First-principles data

Q: What does PBEsol give for ScGa2Al3N6 (C2/m)?
A: The volume is 9.2 Å^3/atom.

Task: estimate the PBE result for Al1 Ga1 N2 (P3m1) (biaxially strained by -2.4% in the (0001) plane).
Answer: electron effective mass m* 0.25 m₀

Q: What does PBEsol give for Pd3Co3GeSi2 (P-6) (spins alternating (0001) planes)?
A: The total magnetic moment per atom is 0.00 μB/atom.

Q: What does rev-vdW-DF2 give for NaPO3 (R3m) (on the lattice of AgPO3) (remark: without LO-TO splitting)?
A: The highest Γ-point phonon frequency is 1208 1/cm.